According to DFT-PBEsol, a (110)-oriented surface of Y₂Pt₆Si (C2/m, #12) (9.5 Å thick film) has a vacuum work function of 3.9 eV.
At the N12 level, a (010)-oriented surface of orthorhombic MnNiGe (5.4 Å thick film) shows a vacuum work function of 4.2 eV.